{"compound": "Ca2GaGeN", "space_group": "P21/m", "method": "r2SCAN meta-GGA", "VB1–VB2 splitting [eV]": 0.62}
{"compound": "orthorhombic Cs2CaIBr3", "space_group": "Immm, No. 71", "method": "r2SCAN+rVV10", "VB1–VB2 splitting [eV]": 0.00}
{"compound": "C17H15IO2S", "space_group": "P-1", "method": "r2SCAN+rVV10", "VB1–VB2 splitting [eV]": 0.01}
{"compound": "monoclinic C17H14N4S", "space_group": "P21, No. 4", "method": "r2SCAN+rVV10", "VB1–VB2 splitting [eV]": 0.11}